Compound	Space group	Functional	Density [g/cm³]	Energy above competing phases [meV/atom]	Cohesive energy [eV/atom]	States at Fermi level [per eV per atom]
Al3 Mn1 Ni4	No. 229	r²SCAN	6.48	24	4.64	0.37